Q: What does DFT-r2SCAN give for the (001) facet of CuAu-I-type MnPd (top layer a half-occupied layer of Mn, then Pd)?
A: The Mn magnetic moment (topmost sites, within atomic spheres) is 4.28 μB.

Q: What does DFT-r2SCAN give for the (100) facet of MnTaV2O8 [Cmmm] (top layer 2 O, then MnTaV2O4)?
A: The Mn magnetic moment (topmost sites, within atomic spheres) is 3.09 μB and the V magnetic moment (topmost sites, within atomic spheres) is 0.80 μB.